First-principles data

| Formula | System | Functional | Remark | Surface formation energy (mean of both faces) [J m⁻²] | E_rel (reference: bulk monoclinic P21/c) [meV per cation] | Energy relative to the most stable structure found for this film [meV per cation] | Absolute vacuum-level difference between the two surfaces [eV] |
|---|---|---|---|---|---|---|---|
| antipolar Pbca Hf₀.₅Zr₀.₅O₂ (100) slab in vacuum (5 cation layers) | indexing cell: 10.0 × 5.2 × 5.1 Å, cation order: alternating Hf/Zr planes, adsorbates: none | r2SCAN+rVV10 | not checked against measurements; it may have no barrier to the lower form; only metastable | 2.32 | 789.1 | 151 | 0.30 |